First-principles data

| Crystal | Case | Theory | Remark | log10 of the reactive sticking coefficient at 300 °C, neglecting site blocking by the layer |
|---|---|---|---|---|
| the reaction MoCp2Cl2* → MoCp2Cl* + Cl* on Mo(110) precovered with 11.4 H per nm² | 1.75 nm² cell | harmonic transition-state theory on RPBE//rev-vdW-DF2 | any barrier to entering the layer is left out; may be too fast, as any rise to the separated fragments isn't counted | -0.1 |
| reaction Rh(C2H4)2(Cp)* → Rh(C2H4)2* + (Cp)* on Rh(111) precovered with 3.8 NH per nm² | simulation cell of 1.57 nm² in the surface plane | harmonic transition-state theory on r2SCAN+rVV10//rev-vdW-DF2 | the same calculation in rev-vdW-DF2 missed its lab check on clean surfaces' barriers; the energy of spin polarization is rev-vdW-DF2's; any barrier to entering the layer is left out; only an estimate, as no saddle converged; the slab's lower magnetic state isn't used; may be too fast, as any rise to the separated fragments isn't counted | -2.3 |
| reaction AlH3(N(CH3)3)* → AlH3* + N(CH3)3* on Ir(111) precovered with 2.5 Me-amd per nm² | 1.61 nm² cell, Me-amd: N,N'-dimethylacetamidinate | harmonic transition-state theory on r2SCAN+rVV10//rev-vdW-DF2 | the same calculation in rev-vdW-DF2 missed its lab check on clean surfaces' barriers; the barrier may be too high, as the path starts above the reactants' lowest state; may be too fast, as any rise to the separated fragments isn't counted | 0.0 |
| reaction Ru(hfac)2(CO)2* → Ru(hfac)2(CO)* + CO* on Ru(0001) precovered with 3.8 NH per nm² | 1.59 nm² cell, hfac: hexafluoroacetylacetonate | harmonic transition-state theory on rev-vdW-DF2 | this method missed its lab check on clean surfaces' barriers; any barrier to entering the layer is left out; may be too fast, as any rise to the separated fragments isn't counted | 0.0 |